We ran vdW-DF-cx on monoclinic Ni3Sn4 (C2/m, no. 12) and found that its C33 is 182 GPa, its C44 is 67.1 GPa and its C66 is 50.6 GPa.